When one K atom on free-standing monolayer 1H-MoS2 with Nb in place of one Mo is calculated with rev-vdW-DF2 on r²SCAN+rVV10 geometries (remark: not checked against measurements), the barrier to pass through the sheet from where it lands is 11.60 eV.
We ran r²SCAN+rVV10 on one Y atom on defect-free freestanding single-layer 1T-TiS2 (remark: not checked against measurements) and found that its barrier to pass through the sheet from where it lands is 3.38 eV.
When single Sb atom on freestanding pristine monolayer 1H-WSe2 is calculated with HSE06+rVV10 on r²SCAN+rVV10 geometries (remark: not checked against measurements; assumes that the spin changes freely), the barrier to pass through the sheet from where it lands is 5.16 eV.
We ran RPBE on r²SCAN+rVV10 geometries on In adatom on freestanding 1T-PtSe2 (monolayer) with an isolated Pt vacancy (remark: not checked against measurements; may not be converged; a trap on the path costs more to leave; from below, a trap on the path costs more to leave; leaving the opening costs more) and found that its barrier to pass through the sheet from where it lands (from above) is 0.95 eV and its barrier to pass through the sheet from where it lands (from below) is 1.43 eV.
We ran HSE06+rVV10 on r²SCAN+rVV10 geometries on single Ir adatom on a free-standing pristine InSe monolayer (remark: not checked against measurements; a trap on the path costs more to leave) and found that its barrier to pass through the sheet from where it lands is 0.72 eV.
When Ir adatom on free-standing graphene with a hexavacancy (one six-membered ring missing) whose 6 rim atoms are replaced by O is calculated with rev-vdW-DF2 on r²SCAN+rVV10 geometries (remark: not checked against measurements; assumes that the spin changes freely), the barrier to pass through the sheet from where it lands is 2.31 eV.
We ran HSE06+rVV10 on r²SCAN+rVV10 geometries on single Ru atom on free-standing monolayer 1H-MoTe2 with one Te of the top layer substituted by O (remark: not checked against measurements; a trap on the path costs more to leave; from below, a trap on the path costs more to leave; assumes that the spin changes freely) and found that its barrier to pass through the sheet from where it lands (from above) is 1.57 eV and its barrier to pass through the sheet from where it lands (from below) is 0.40 eV.
We ran r²SCAN+rVV10 on one Nb adatom on free-standing monolayer h-BN with a four-atom hole (one N and its three neighbours) whose 6 rim atoms are replaced by O (remark: not checked against measurements; the top is a crossing of two electronic states; assumes that the spin changes freely) and found that its barrier to pass through the sheet from where it lands is 0.44 eV.
We ran r²SCAN+rVV10 on single W atom on freestanding pristine monolayer 1H-MoTe2 (remark: not checked against measurements; a trap on the path costs more to leave; assumes that the spin changes freely) and found that its barrier to pass through the sheet from where it lands is 0.37 eV.
We ran HSE06+rVV10 on r²SCAN+rVV10 geometries on one Cu atom on free-standing monolayer h-BN with a four-atom hole (one N and its three neighbours) whose 6 rim atoms are replaced by O (remark: not checked against measurements) and found that its barrier to pass through the sheet from where it lands is 0.49 eV.
We ran r²SCAN+rVV10 on 1H-MoSe2 monolayer, free-standing, with one top-side Se point vacancy and one Ni atom (remark: not checked against measurements) and found that its barrier to pass through the sheet from where it lands (from above) is 2.58 eV and its barrier to pass through the sheet from where it lands (from below) is 1.14 eV.
When single W atom on suspended 1H-MoS2 monolayer with a 21.8° 5-7 tilt grain boundary having Mo-Mo bonds is calculated with rev-vdW-DF2 on r²SCAN+rVV10 geometries (remark: not checked against measurements; a trap on the path costs more to leave; leaving the opening costs more), the barrier to pass through the sheet from where it lands is 0.41 eV.
When Ru adatom on a free-standing 1T-TiS2 monolayer containing a single top-layer S vacancy is calculated with HSE06+rVV10 on r²SCAN+rVV10 geometries (remark: not checked against measurements), the barrier to pass through the sheet from where it lands (from above) is 1.13 eV and the barrier to pass through the sheet from where it lands (from below) is 1.24 eV.
When free-standing h-BN monolayer with one hexagonal ring removed and its 6 rim atoms each terminated with one H, plus one Bi adatom is calculated with rev-vdW-DF2 on r²SCAN+rVV10 geometries (remark: not checked against measurements; assumes that the spin changes freely), the barrier to pass through the sheet from where it lands is 1.73 eV.
We ran RPBE on r²SCAN+rVV10 geometries on a single Ga atom on free-standing graphene with a three-atom vacancy (remark: not checked against measurements; the path didn't fully converge; a trap on the path costs more to leave; leaving the opening costs more) and found that its barrier to pass through the sheet from where it lands is 0.38 eV.
When single Mo atom on free-standing monolayer 1H-MoS2 with one S of the top layer substituted by O is calculated with HSE06+rVV10 on r²SCAN+rVV10 geometries (remark: not checked against measurements; a trap on the path costs more to leave; from below, a trap on the path costs more to leave; assumes that the spin changes freely), the barrier to pass through the sheet from where it lands (from above) is 1.78 eV and the barrier to pass through the sheet from where it lands (from below) is 1.66 eV.
When isolated Ag atom on free-standing monolayer 1H-MoS2 with one Nb-for-Mo substitution is calculated with HSE06+rVV10 on r²SCAN+rVV10 geometries (remark: not checked against measurements), the barrier to pass through the sheet from where it lands is 7.06 eV.
We ran HSE06+rVV10 on r²SCAN+rVV10 geometries on Ru on free-standing pristine graphene under +6% biaxial strain (tensile) (remark: not checked against measurements) and found that its barrier to pass through the sheet from where it lands is 3.39 eV.
When single Ni adatom on a free-standing pristine GaS monolayer is calculated with r²SCAN+rVV10 (remark: not checked against measurements; a trap on the path costs more to leave), the barrier to pass through the sheet from where it lands is 0.85 eV.
We ran r²SCAN+rVV10 on one Cr atom on free-standing monolayer 1T-TiS2 with two S vacancies, one in each face and as close as they can be (remark: not checked against measurements; the empty opening is metastable; assumes that the spin changes freely) and found that its barrier to pass through the sheet from where it lands is 1.50 eV.
When Cd adatom on free-standing graphene with a divacancy having 4 edge C atoms substituted by N is calculated with rev-vdW-DF2 on r²SCAN+rVV10 geometries (remark: not checked against measurements; leaving the opening costs more), the barrier to pass through the sheet from where it lands is 0.79 eV.
We ran RPBE on r²SCAN+rVV10 geometries on one Na atom on free-standing pristine monolayer GaSe (remark: not checked against measurements) and found that its barrier to pass through the sheet from where it lands is 1.72 eV.
When one Ti atom on free-standing monolayer 1H-MoS2 with three empty S columns about one ring is calculated with rev-vdW-DF2 on r²SCAN+rVV10 geometries (remark: not checked against measurements; assumes that the spin changes freely; leaving the opening costs more), the barrier to pass through the sheet from where it lands is 1.76 eV.
When one W atom on free-standing monolayer 1H-MoSe2 with one Se vacancy in the upper face is calculated with rev-vdW-DF2 on r²SCAN+rVV10 geometries (remark: not checked against measurements; assumes that the spin changes freely), the barrier to pass through the sheet from where it lands (from above) is 4.15 eV and the barrier to pass through the sheet from where it lands (from below) is 2.85 eV.